Simulation summary

r²SCAN predicts that amorphous Si0.38Y0.37B0.25O1.03N0.44 (remark: a learned potential made the glass) has a static dielectric constant ε0 of 11.0.

HSE06 gives amorphous SiO2–MgO–Al2O3 (48.9 mol% SiO2, 40 mol% MgO, 11.1 mol% Al2O3) (remark: a learned potential made the glass) a calculated electronic gap counting tail states of 5.32 eV.

r²SCAN gives amorphous Si79B21 oxynitride with 64% N (remark: a learned potential made the glass) a static dielectric constant ε0 of 6.66.

r²SCAN predicts that amorphous Hf0.62Al0.38O0.72N0.72 (remark: a learned potential made the glass) has a static dielectric constant ε0 of 19.4.